Simulation summary

We ran hybrid DFT (HSE06) on C$_{14}$H$_{11}$Br$_{2}$Cu$_{2}$N$_{5}$ (No. 2) and found that its theoretical bandgap energy is 1.55 eV.
When SrMg$_{2}$Bi$_{2}$ (No. 164) is calculated with r2SCAN + SOC, the band gap E$_{g}$ including spin-orbit coupling (r2SCAN) is 0.59 eV.
We ran DFT (r2SCAN) on Ca$_{2}$AuGa$_{7}$ (No. 115) and found that its avg. Bader vol. (Ca) is 14.7 Å3, its avg. Bader vol. (Au) is 25.9 Å3 and its avg. Bader vol. (Ga) is 20.3 Å3.
When CuSnAs (No. 156) is calculated with DFT (r2SCAN), the minimum copper–arsenic bond distance d$_{min}$ is 2.39 angstrom and the minimum copper–tin bond distance d$_{min}$ is 2.79 angstrom.
We ran hybrid DFT (HSE06) on C$_{6}$H$_{5}$F$_{3}$N$_{2}$OS (No. 62) and found that its theoretical bandgap energy is 3.80 eV.
When Y$_{4}$CON$_{2}$ (No. 139) is calculated with DFT (r2SCAN), the avg. Bader vol. (Y) is 13.3 Å3, the avg. Bader vol. (C) is 18.6 Å3, the avg. Bader vol. (O) is 14.3 Å3 and the avg. Bader vol. (N) is 16.7 Å3.
We ran r2SCAN+U on CrTiO$_{3}$(OH) (No. 26) and found that its hole effective mass along [001] is 1.8 m0, its m$_{h}$* (∥ b) is 3.8 m0 and its hole eff. mass (a direction) is 6.4 m0.
When BiCrHfO6 (P42nm) is calculated with r2SCAN+U, the stiffness matrix element C$_{11}$ is 242 GPa, the stiffness matrix element C$_{12}$ is 169 GPa, the stiffness matrix element C$_{13}$ is 139 GPa, the stiffness matrix element C$_{33}$ is 399 GPa, the stiffness matrix element C$_{44}$ is 94.9 GPa and the stiffness matrix element C$_{66}$ is 196 GPa.
When Ti6CuAl (P-6m2) is calculated with DFT (r2SCAN), the worst-axis resistivity scaling figure of merit ρ$_{0}$ × λ is 39.2 ×10⁻¹⁶ Ω m².
We ran hybrid DFT (HSE06) on C$_{10}$H$_{11}$N$_{3}$O$_{4}$ (No. 2) and found that its theoretical bandgap energy is 3.91 eV.
We ran DFT (r2SCAN) on the 193Ir Mössbauer spectrum of Ir$_{2}$PtZn$_{6}$ (No. 191) and found that its iridium isomer shift referenced to metallic iridium is -0.89 mm/s.
When MgPdSn3 (C2/m) is calculated with DFT (r2SCAN), the minimum magnesium–palladium bond distance d$_{min}$ is 2.67 angstrom and the minimum palladium–tin bond distance d$_{min}$ is 2.70 angstrom.